Simulation summary

With r²SCAN, we obtain for YNi3Ga2 (P-62m) a Re ε_r at 633 nm wavelength of -2.5 and an imaginary part of the dielectric constant at a wavelength of 633 nm of 17.
Calculations on Ba3MnRu2O9 (P-3m1, No. 164) with r²SCAN+U yield a slope of ln(magnetic moment) vs. ln(volume) of 0.42 and a bulk modulus B of 144 GPa.
Calculations on Y2Rh4Ge3 (Cmce, No. 64) with r²SCAN yield a σ_abs/V for a small spherical nanoparticle in water at λ = 400–700 nm of 15 μm²/μm³ and a σ_abs/V for a small spherical nanoparticle in water at λ = 700–1350 nm of 5.5 μm²/μm³.
With HSE, we obtain for calcium hydroxide chloride (Ca(OH)Cl) (P6_3mc, No. 186) a calculated smallest valence-to-conduction band separation at the same k-point of 6.90 eV and a calculated E_g^SOC of 6.87 eV.
Calculations on Sr3Th2ZrP6 (C2/m, No. 12) with r²SCAN+rVV10 yield an atomic volume of 26.0 A^3/atom.
Calculations on Ca2NiPdSn4 (Amm2) with r²SCAN yield an ε_2 at 3 eV excluding the intraband (Drude) term of 14 and an ε_2 at 5 eV excluding the intraband (Drude) term of 6.9.
Calculations on FePd2Pt5 (I4/mmm, No. 139) with r²SCAN yield a formation energy from the elements of -0.19 eV/atom.
With r²SCAN, we obtain for CdMnSnS4 (Imma) an atomic volume of 22.2 A^3/atom.